Calculated properties

formula  space group  system  experimental value  method  remark  computed electronic band gap [eV]
MnNi14Sn  P4/mmm  -  -  PBEsol  -  0.00
WZrSe4  Cmm2  -  -  HSE06  -  0.00
BaHfAsPO8  Cm  -  -  r2SCAN  -  5.21
Ag2Pd2SbAs  P4mm  in the unit cell of Rh2Pd2SbAs  -  HISS  -  0.00
Au4Ga3Sb3  P3m1  -  -  HSE06  -  0.00
In5Al3P4Sb4  R3m  +0.8% biaxial strain in the (0001) plane  -  PBEsol  -  0.00
TaV2MoO6  R3  +0.8% biaxial strain in the (0001) plane  -  PBEsol+U  -  0.00
LaAlS3  R-3c  ε_[1-100] = -3%, uniaxial  -  HSE06  doubtful: the cells may differ in a second way, such as a distortion that only some of them made, so their differences needn't come from the stated change  2.20
YAgAl  C2/m  -  -  N12  -  0.00
Na4MgSi2Se6  C2  ε_[100] = -3%, uniaxial  unstrained Na4MgSi2Se6 (monoclinic, C2): band gap = 2.85 eV  PBEsol  -  2.65
lithium carbodiimide  I4/mmm  -  -  HSE06@PBE  -  4.83
In3AlP3As  Cm  (010) biaxial strain, ε = +1.2%  -  r²SCAN+D3(BJ)  -  1.19